rev-vdW-DF2 predicts that HCOOH* → HCO* + OH* on CH₂CHCH₂-precovered Ir(111) (2.9 CH₂CHCH₂/nm²) (1.03 nm² cell) has a dTS(C-O), breaking bond of 1.96 Å, a modulus of the imaginary harmonic frequency of the transition structure on a rigid slab of 226 1/cm, a Bader charge on the adsorbate in the transition state (net) of -0.69 e and a ΔZPE‡ (forward) of -0.02 eV. rev-vdW-DF2 gives the reaction dmap* → CH3CHCH2N(CH3)CH3* + O* on Al-terminated Ni2Al3(10-11) (dmap: 1-dimethylamino-2-propoxide) a dTS(C-O), breaking bond of 1.97 Å, a modulus of the imaginary harmonic frequency of the transition structure on a rigid slab of 422 1/cm, a Bader charge on the adsorbate in the transition state (net) of -1.56 e and a ΔZPE‡ (forward) of -0.12 eV.